DFT results

## As3BiGa4 (Pmm2), 2 GPa
DFT-PBEsol results
longest distance from As to its first shell of neighbours: 2.463 Å
change in volume: -3.057 %

## AsHgInS3 (Cc), (001)-plane biaxial strain: -0.75%
DFT-PBE results
longest distance from As to its first shell of neighbours: 2.351 Å
strain normal to the (001) plane: 1.090 %

## AsLaTe3 (P2_1/m), ε_[100] = +3%, uniaxial
DFT-PBE results
longest distance from As to its first shell of neighbours: 2.674 Å
mean transverse strain: -0.546 %

## AlAs3Ga2 (Imm2), ε_[010] = +2%, uniaxial
DFT-PBEsol results
longest distance from As to its first shell of neighbours: 2.482 Å
mean transverse strain: -0.496 %

## As2B3GaN2 (Pmm2), 4 GPa
rVV10 results
longest distance from As to its first shell of neighbours: 2.150 Å
change in volume: -8.696 %

## Al2As4Ga3InP2 (P1)
DFT-PBEsol results
longest distance from As to its first shell of neighbours: 2.603 Å

## Al2AsGaLa2 (Imm2)
DFT-PBEsol results
longest distance from As to its first shell of neighbours: 2.519 Å

## Ag3As (Pmm2), (001)-plane biaxial strain: -1%
DFT-r2SCAN results
longest distance from As to its first shell of neighbours: 3.029 Å
strain normal to the (001) plane: 1.453 %